Calculated properties

According to HSE06+D3, ZnSb$_{2}$F$_{8}$ (C2/m, monoclinic) has a calculated minimum direct band gap of 5.83 eV, a D$_{calc}$ of 4.83 g cm⁻³ and a formation energy with respect to competing phases of 31 meV atom⁻¹.